Computed values

a Be2C(110) slab [Fm-3m] (Be2C-terminated, with Be2C beneath) was studied in DFT (r2SCAN), where its energy of the lowest unoccupied surface state below the CBM equals 0.29 eV and its direction-averaged surface stress (tensile positive) equals 1.7 N/m.
N replacing Se (N_Se) in MgHgZn2Se4 [I-42m] (in the growth regime where the defect forms most readily) was studied in r²SCAN+rVV10 with HSE06 band edges (remark: further charges may be stable), where its formation energy E_f of the defect with charge +1 for a Fermi level at the top of the valence band equals 4.24 eV, its formation energy E_f of the defect with charge 0 for a Fermi level at the top of the valence band equals 3.94 eV and its formation energy E_f of the defect with charge -1 for a Fermi level at the top of the valence band equals 4.06 eV.